Simulation summary

a-Ta₂O₅ with a surface OH coverage of 4.7 per nm², reaction O-H* + Ru(PhEt)(Et-chd) → O-Ru(Et-chd)(PhEt·H)* (Ru(PhEt)(Et-chd) = (1-ethyl-1,4-cyclohexadiene)(ethylbenzene)ruthenium), supercell area of 1.27 nm² by ωB97M-V//r²SCAN+rVV10 (remark: not checked against measurements; one patch of a glass that a learned potential made; the path runs on past a lower product; the slab has a lower form) -> final-state energy with products adsorbed, relative to reactants at infinite separation -1.12 eV
beryllium monoxide (P6₃mc, hexagonal), (0001) I1 intrinsic stacking fault, 3% tensile strain normal to the plane, including the work done against the constant normal stress by DFT (r2SCAN) (remark: not checked against measurements) -> planar fault energy 30.6 mJ/m²
SiI3OC(CH3)(CHC(CH3)(O)) adsorbed on Si-terminated MnP-type RhSi(011) (axes b < a < c) by detailed balance with unit sticking on optB88-vdW//rev-vdW-DF2 (remark: the same calculation in rev-vdW-DF2 missed its lab check on binding energies; a lower, chelated state may have been missed) -> log10 of the thermal desorption rate constant k_des in s⁻¹ at 200 °C -7.9, log10 of the thermal desorption rate constant k_des in s⁻¹ at 300 °C -3.1, log10 of the thermal desorption rate constant k_des in s⁻¹ at 400 °C 0.3
reaction Rh(C2H4)2(acac)* → Rh(C2H4)2* + acac* on Rh(211) precovered with 11.2 B per nm², 1.78 nm² cell, acac: acetylacetonate by RPBE//rev-vdW-DF2 (remark: DFT didn't follow the whole path; it binds differently on the clean surface) -> ΔE_TS relative to the clean surface (gas-phase reference for both) 0.63 eV
bare (0001)-oriented Ru, band of the torsion of CH3 bonded to N (the lower in wavenumber of 2 such; 4 modes per cell) at the reacting site after the step Hf(NMe2)4 → Hf(NMe2)3* + NMe2*, simulation cell of 1.0 nm² by r²SCAN+rVV10 (remark: such values missed their lab check in r2SCAN+rVV10; the product may have lower forms) -> lowest harmonic frequency in the band 308 1/cm, harmonic wavenumber of the highest mode in the band 355 1/cm
RuH(PF₃)* → RuH* + PF₃* on Ru/Si-terminated RuSi(110) with the CsCl structure by rev-vdW-DF2 -> stretched Ru-P bond length in the TS geometry (bond breaking) 2.37 Å, ν‡ (magnitude of the imaginary frequency, fixed slab) 38 1/cm, Bader charge on the adsorbate in the transition state (net) -0.71 e, E_ZPE(TS) − E_ZPE(IS) -0.02 eV
one Cs atom on free-standing pristine monolayer 1T-TiS2 by RPBE on r²SCAN+rVV10 geometries (remark: the same calculation in r2SCAN+rVV10 missed its lab check) -> binding energy at the most stable site, relative to the free atom (positive = bound) 3.01 eV, energy of the transition state for crossing the sheet, with the free atom as zero 4.31 eV
amorphous In-Ga-Zn oxide (In:Ga:Zn = 5:1:6), Zn atom (bonded to 4 O; 3.16 Å from the defect) at an O vacancy holding one H (charge -1; as H on metal; the missing O was bonded to 1 In, 1 Ga and 1 Zn; nearest metals Ga at 1.6 Å, In at 2.2 Å, Zn at 2.9 Å, In at 3.3 Å and In at 3.5 Å) by DFT (r2SCAN) (remark: such values missed their lab check; a learned potential made the glass; it may ionize in a larger cell; metals trap two of the electrons, and in HSE06 such forms are almost never as stable as charge +1; the sign means little, as η is near 1) -> ⁶⁷Zn quadrupole coupling constant (C_Q) 10.7 MHz, asymmetry parameter η of the electric field gradient tensor 0.92
Pt₃Zr₅ (P6₃/mcm, hexagonal), r2SCAN-relaxed structure by r²SCAN + Boltzmann transport with a constant relaxation time (remark: this method missed its lab check on Hall coefficients for a constant mean free path; may not be converged; so anisotropic that a polycrystal's value can lie far from the mean) -> ordinary low-field Hall coefficient R_H for B ∥ a at 295 K (negative for electrons) 0.554 ×10⁻¹⁰ m³/C, low-field ordinary Hall coefficient R_H at 295 K for B ∥ c 5.45 ×10⁻¹⁰ m³/C, 295 K ordinary Hall coeff. (low field, avg. over directions, − for electrons, + for holes) 2.19 ×10⁻¹⁰ m³/C
gas-phase dissociative ionization e⁻ + Hf(NMe2)2(OEt) → Hf(NMe2)(OEt) + NMe2⁺ + 2 e⁻ by r²SCAN-D4//ωB97X-D3(BJ) (remark: not checked against measurements; a ground state's spin is unsure; the ion is taken intact, though it has a lower isomer) -> thermochemical threshold E_th(0 K) 12.57 eV
polar Pca2₁ phase of HfO₂ with 6.25 cat.% Sc and 6.25 cat.% Ta, zero stress, single Hf₂₈Sc₂Ta₂O₆₄ SQS, homogeneous polarization switching via the tetragonal phase by r²SCAN+rVV10 -> saddle-point volume per cation site 33.07 Å3, computed energy gap (at the transition state) 4.4 eV
Cl on O's site in amorphous In-Ga-Zn oxide (In:Ga:Zn = 1:1:2), mean over sites, Fermi level at the conduction band minimum, against ½Cl2 and ½O2 by HSE06 (relaxed in HSE06) (remark: a learned potential made the glass; not checked against measurements) -> E^f (q = +1) 1.70 eV
Mo in place of one Al atom in the top plane of the Al/Ni-terminated NiAl(110) surface by rev-vdW-DF2 -> Δz of Mo from the topmost clean-surface atoms (positive outward) 0.00 Å, Mo off-centering distance 0.00 Å, distance from the molybdenum atom to its nearest nickel neighbor 2.50 Å, distance from the molybdenum atom to its nearest aluminum neighbor 2.85 Å, atoms-in-molecules (AIM) charge of molybdenum 0.37 e, maximum host-atom displacement 0.07 Å
Y3Ni6Ga2 (Im-3m), r2SCAN structure by DFT (PBEsol) -> specific Sharvin conductance, (001) plane 0.306 ×10¹⁵ S/m², specific Sharvin conductance, (110) plane 0.311 ×10¹⁵ S/m², specific Sharvin conductance, (111) plane 0.314 ×10¹⁵ S/m²
bcc Ta Σ19[1-10](116) STGB by DFT (r2SCAN) (remark: not checked against measurements) -> Griffith work of fracture to the crystal's plain, relaxed surfaces 4.32 J/m^2, single-crystal cleavage work parallel to the boundary planes 5.76 J/m^2
gas-phase abstraction Ru(chd)(CO)3 + OH → Ru(cyclo[CH2CHCHCHCHCH])(CO)3 + H2O, chd: 1,3-cyclohexadiene by PW6B95-D3(BJ)//ωB97X-D3(BJ) (remark: the same calculation in ωB97M-V missed its lab check on transition metals' reaction enthalpies) -> enthalpy of reaction at 298 K -131.5 kJ/mol
gallium interstitial in amorphous hydrogenated silicon, 10 at.% hydrogen, Fermi level at the middle of the band gap by PBEsol on r²SCAN geometries (remark: not checked against measurements; a learned potential made the glass; the cell was lower at charge 0, which isn't counted) -> energetically favored charge state 1 e
gaseous Sn(SMe)4⁺, doublet, cation of: tetrakis(methanethiolato)tin by ωB97X-D3(BJ) -> q_Hirshfeld(Sn) 0.46 e, least positive Hirshfeld charge on one methanethiolato ligand 0.06 e, most positive Hirshfeld charge on one methanethiolato ligand 0.21 e, Sn Hirshfeld spin population 0.01, lowest Hirshfeld spin population on one methanethiolato ligand 0.00, highest Hirshfeld spin population on one methanethiolato ligand 0.53
gaseous Zr(OMe)3⁺, singlet, cation of: trimethoxozirconium by ωB97X-D3(BJ) -> distance between the central Zr atom and a coordinating O atom 1.872 Å, O–Zr–O angle 113 degrees
N at the Σ3 (111)[1-10] symmetric tilt grain boundary (coherent twin) in fcc Cu, interstitial, 3.01 solute atoms per nm² by DFT (r2SCAN) -> shortest N–Cu interatomic distance 1.91 Å, nitrogen solute charge by Bader partitioning -1.25 e, change in grain boundary normal expansion with respect to the clean boundary 0.18 Å
layered hexagonal polymorph of ZnO with its layers kept planar, in-plane lattice fixed to that of wurtzite (0001) at +2% biaxial strain by DFT (PBEsol) (remark: not checked against measurements) -> unit-cell parameter a 3.294 Å, c 4.730 Å
an isolated pair of neutral Ti and Co atoms, lowest electronic state found, head-on collision, by centre-of-mass energy by scalar-relativistic MP2 (remark: not checked against measurements) -> r_min at 100 eV 0.879 Å, r_min at 300 eV 0.690 Å, r_min at 1000 eV 0.509 Å, r_min at 3000 eV 0.3449 Å
carbon (Fd-3m, cubic), shear plane (111), shear direction [-1-12], remaining stresses zero by RPBE -> shear force per unit deformed area at 21% shear strain 106.1 GPa, shear force per unit deformed area at 24.5% shear strain 119.9 GPa, shear force per unit deformed area at 26.2% shear strain 125.0 GPa, shear force per unit deformed area at 27.1% shear strain 125.6 GPa, shear force per unit deformed area at 27.6% shear strain 125.8 GPa
substitutional Ni at the Sc site 2.6 Å below the Al/Sc-terminated Al₃Sc(111) surface by rev-vdW-DF2 (remark: this method missed its lab check on pure metals) -> energy of substituting an atom from ferromagnetic solid nickel for scandium, with the removed atom going to solid scandium 1.52 eV, ΔE_seg (this site minus the equivalent site at 4.9 Å depth) -0.41 eV
neutral Zr atom interacting with a neutral In atom in vacuum, spin-polarized (unrestricted), lowest state found by scalar-relativistic Hartree-Fock (remark: unlike r2SCAN's) -> N↑ − N↓ at 1.1 Å separation 5, N↑ − N↓ at 1.5 Å separation 5, N↑ − N↓ at 1.6 Å separation 5, N↑ − N↓ at 1.8 Å separation 3, N↑ − N↓ at 2 Å separation 5
gas-phase dissociative electron attachment e⁻ + TMDSO → CH3SiH(O)CH3⁻ + SiHMe2, parent molecule: 1,1,3,3-tetramethyldisiloxane by r²SCAN-D4//ωB97X-D3(BJ) (remark: not checked against measurements) -> thermochemical threshold E_th(0 K) 2.56 eV
gas-phase reaction PEt3 → PHEt2 + C2H4 by transition-state theory on ωB97M(2)//PBE0-D3(BJ) (remark: not checked against measurements) -> log10 of the first-order rate coefficient at the high-pressure limit, in s⁻¹, at 200 °C -20.8, log10 of the first-order rate coefficient at the high-pressure limit, in s⁻¹, at 300 °C -14.7, log10 of the first-order rate coefficient at the high-pressure limit, in s⁻¹, at 400 °C -10.5
Ta(CH₃OH)(CH₃O)N* → Ta(CH₃O)N* + CH₃OH* on the N-terminated ε-TaN(10-11) surface by r²SCAN+rVV10//rev-vdW-DF2 (remark: the same calculation in rev-vdW-DF2 missed its lab check; the barrier may be far too high, as the path may not begin at the reactant's lowest pose) -> E_TS − E_IS, with the adsorbed reactant as initial state 0.79 eV
single W adatom on W(110) under 1.5% biaxial compressive strain by r²SCAN+rVV10 (remark: not checked against measurements) -> lowest hopping diffusion barrier 0.957 eV
the gas-phase reaction Zn(NEt2)2 + H2S → Zn(NEt2)(SH) + HNEt2 by transition-state theory on CCSD(T)//PBE0-D3(BJ) (remark: not checked against measurements; the reactants first form a complex; the barrier from the reactants' complex may be much higher) -> log10(k′/s⁻¹), with k′ the pseudo-first-order rate constant at 100 Pa co-reactant and 200 °C 2.7, log10(k′/s⁻¹), with k′ the pseudo-first-order rate constant at 100 Pa co-reactant and 300 °C 2.6, log10(k′/s⁻¹), with k′ the pseudo-first-order rate constant at 100 Pa co-reactant and 400 °C 2.6
gas-phase dissociative ionization e⁻ + Ge(OH)(dmap) → Ge(OH) + dmap⁺ (rearranged) + 2 e⁻, dmap: 1-dimethylamino-2-propoxo by ωB97M-V//ωB97X-D3(BJ) (remark: not checked against measurements) -> thermochemical threshold E_th(0 K) 9.22 eV
gaseous Ru(CO)5, 10 Pa partial pressure, N₂ buffer gas at 100 Pa by unimolecular rate theory on ωB97M(2)//PBE0-D3(BJ) (remark: the same calculation in ωB97M-V missed its lab check on main-group rates) -> log10 of the upper limit to the total single-step unimolecular decomposition rate in s⁻¹ at 100 °C -0.9, log10 of the upper limit to the total single-step unimolecular decomposition rate in s⁻¹ at 200 °C 2.8, log10 of the upper limit to the total single-step unimolecular decomposition rate in s⁻¹ at 300 °C 4.5, log10 of the upper limit to the total single-step unimolecular decomposition rate in s⁻¹ at 400 °C 5.4, temperature at which the maximum estimate of the total one-step unimolecular dissociation rate reaches 0.01 s⁻¹ 80 °C